## adsorbate-free In2O3(111) (bixbyite), reaction In* + Al(CH3)3(g) → [1 Al in In's place]* + In(CH3)3(g) at a top In atom (originally bonded to 5 O), 1.78 nm² surface cell
rev-vdW-DF2//r2SCAN+rVV10 results
remark: not checked against measurements
reaction energy of the conversion: -1.70 eV

## bare (-111) surface of monoclinic HfO2, reaction Hf* + GeCl4(g) → [1 Ge in Hf's place]* + HfCl4(g) at a top Hf atom (originally bonded to 6 O), 1.31 nm² surface cell
r2SCAN+rVV10 results
remark: not checked against measurements
reaction energy of the conversion: 2.46 eV